Calculated properties

With HSE06-D3//r2SCAN+rVV10, we obtain for NH<sub>2</sub> on the pristine trigonal α-quartz SiO<sub>2</sub> (0001) surface closed by siloxane bridges (undissociated, 0.70 molecules/nm²) (remark: not checked against measurements) an energy of adsorption, negative when adsorption is favorable of -0.16 eV.